formula & symmetry & theory & remark & result \\
\hline
Bi2Ge2Te5 & P-3m1 & r2SCAN & - & bulk modulus K 19 GPa \\
antifluorite dilithium sulfide & Fm-3m & r2SCAN & - & DOS effective mass of electrons mde 0.86 mₑ; density of states effective mass of holes mdh 3.82 mₑ; smallest splitting between the lowest and next conduction bands near the conduction band minimum 3.72 eV; electron effective mass in the lightest direction 0.40 mₑ; largest principal value of the conduction-band effective mass tensor 0.40 mₑ; absolute CBM offset between spin channels 0.00 eV \\
beta-Si3N4 & P63/m & HSE06 & - & net spin moment 0.00 Bohr magnetons per atom \\
Sc2NS & P63/mmc & G0W0@r2SCAN & a lower bound & quasihole lifetime at 2 eV from one-shot GW 32.9 fs; hot-hole inelastic mean free path λh at 2 eV from one-shot GW 12.6 nm \\
Sr18NiTi6Ge2O36 & Fmmm & HSE06 & - & calculated VBM–CBM gap 2.17 eV \\
ZnAlSbTe & Pmn21 & MPB, on r2SCAN with the gap of HSE06 & - & minimum waveguide pitch (two guides, λ = 633 nm) 479 nm \\
(10-12)-oriented Cu3Ge2Sb surface & P63/mmc & r2SCAN & - & surface energy σ 0.67 J/m² \\
ordered SrSnV2W0.5Mo0.5O11 & P1 & r2SCAN & - & net spin moment 0.00 Bohr magnetons per atom \\